* cubic yttria, oxygen-site nitrogen complexed with a hydrogen interstitial, charge +1, spin 1/2, about C1 symmetry: DD-PBE0 on HSE06 geometries (remark: this charge is never the stable one) total spin population on the H atoms 0.05 electrons, total spin population on the N atoms 0.74 electrons, total spin population on the O atoms 0.18 electrons, total spin population on the Y atoms 0.03 electrons
* m-hafnia, oxygen-site sulfur complexed with a hydrogen interstitial, charge 0, spin 1/2, on the O site with 3 Hf at a mean 2.08 Å, about C1 symmetry: DD-PBE0 on HSE06 geometries (remark: this charge is never the stable one) total spin population on the H atoms 0.37 electrons, total spin population on the Hf atoms 0.14 electrons, total spin population on the O atoms 0.18 electrons, total spin population on the S atoms 0.31 electrons
* hexagonal lanthana (P-3m1, trigonal), lanthanum-site zirconium complexed with a hydrogen interstitial, charge +1, spin 1/2, about C1 symmetry: r2SCAN on HSE06 geometries (remark: this charge is never the stable one) total spin population on the H atoms 0.33 electrons, total spin population on the La atoms 0.12 electrons, total spin population on the O atoms 0.27 electrons, total spin population on the Zr atoms 0.28 electrons